Crystal  Symmetry  Functional  Formation energy from the elements [eV per atom]
Zr$_{3}$V$_{2}$NbN$_{6}$ (zirconium vanadium niobium nitride)  P3m1  r2SCAN  -1.48
GaYCO  R-3m  PBEsol  -1.40